First-principles data

## amorphous InGaO_x (In/Ga = 1/1), O atom (bonded to 3 In and 1 Ga; 3.98 Å from the defect) at interstitial H (charge +1; as a hydroxyl; nearest metals Ga at 2.5 Å, In at 2.7 Å, In at 2.7 Å, Ga at 2.8 Å and In at 3.1 Å)
LAK on r2SCAN geometries results
remark: such values missed their lab check; a learned potential made the glass
quadrupole coupling C_Q of ¹⁷O: 1.49 MHz